formula	system	method	remark	result
amorphous SiO2 with 4.1 OH per nm²	band of the bend of OH bonded to Si (mixed with the Si-O stretch of OH bonded to Si; motion of the slab's own bonds; the 2nd highest in wavenumber of 4 such; one mode per cell) at the reacting site before the step O-H* + SiMe2(NMe2)2 → O-SiMe(NMe2)2* + CH4, 1.5 nm² cell	r²SCAN+rVV10	not checked against measurements; one small patch, and a learned potential made the glass	surface-normal component of the infrared intensity per cell 1.9 km/mol
(0001) face of beta-Si₃N₄ carrying 6.0 NH₂ sites and 6.0 NH sites per nm²	band of the rock of SiH3 bonded to N (the lower in wavenumber of 2 such; one mode per cell) at the reacting site after the step N-H* + SiH3(NiPr2) → N-SiH3* + HNiPr2, cell covering 1.5 square nanometres	DFT (PBEsol)	not checked against measurements; the product may have lower forms; rough, from few k-points	sum of the two in-plane components of the infrared intensity per cell 77 km/mol
Si(001)-(2×1) surface terminated with hydrogen except at the reaction site	band of the Si-H stretch of SiH bonded to B and two Si (one mode per cell) at the reacting site after the step BH3(g) → BH2* + H* (at the two atoms of one dimer (bare Si and bare Ge)), cell covering 2.4 square nanometres	rev-vdW-DF2	not checked against measurements; the product may have lower forms	surface-normal component of the infrared intensity per cell 8.5 km/mol
Ge(001)-2x1 with a chemisorbed H layer	band of the rock of GeH2 bonded to two Ge (one mode per cell) at the reacting site before the step H* + H* → H2(g) (with both atoms from the first of two neighbouring top atoms that aren't dimerised (GeH-H and GeH-H); each site atom also has an outer H), cell covering 2.6 square nanometres	DFT (PBEsol)	not checked against measurements	surface-normal component of the infrared intensity per cell 0.0 km/mol
hydroxylated α-Al₂O₃(0001) surface with 15.3 bridging OH groups per nm²	band of the antisymmetric C-H stretch of CH3 bonded to N (the higher in wavenumber of 2 such; 2 modes per cell) at the reacting site after the step O-H* + SiMe2(NMe2)2 → O-SiMe2(NMe2)* + HNMe2, cell covering 1.4 square nanometres	r²SCAN+rVV10	not checked against measurements; the product may have lower forms	surface-normal component of the infrared intensity per cell 1.1 km/mol
fluorinated monoclinic HfO2(-111), with 18.3 F per nm²	band of the Hf-F stretch of F bonded to two Hf (mixed with the antisymmetric Hf-F stretch of F bonded to three Hf; skeletal bend at Hf bonded to five F and three O; 6 modes per cell), cell covering 1.3 square nanometres	DFT (PBEsol)	not checked against measurements; less sure, as it couples to atoms that were held	surface-normal component of the infrared intensity per cell 49 km/mol